DFT results

formula & symmetry & case & theory & result \\
\hline
Rh$_5$Pt$_2$ & I4/mmm & - & DFT (r2SCAN) & atomic volume 14.2 Å^3/atom \\
zinc blende SnGe & - & - & r²SCAN+rVV10 & magnetic moment 0.00 μ_B/atom \\
Ge$_4$TeS$_3$ & P$\bar{1}$ & - & DFT (r2SCAN) & electronic contribution to the dielectric constant from r2SCAN 12.95 \\
Mg$_3$HgTe$_4$ & P$\bar{4}$3m & temperature: 300 & Boltzmann equation in PBEsol & mean κ$_L$ at 300 K (BTE, PBEsol) 2.20 W m⁻¹ K⁻¹; PBEsol Boltzmann-transport lattice thermal conductivity κ$_l$ along the lowest-κ direction at 300 K 2.20 W m⁻¹ K⁻¹; PBEsol-BTE phonon thermal conductivity anisotropy factor (maximum/minimum) at T = 300 K 1.00; average fractional linewidth Γ/ω at T = 300 K from the phonon BTE with PBEsol force constants 2.04 %; ratio of off-diagonal to total phonon thermal conductivity at 300 K in a PBEsol BTE calculation 3.89 % \\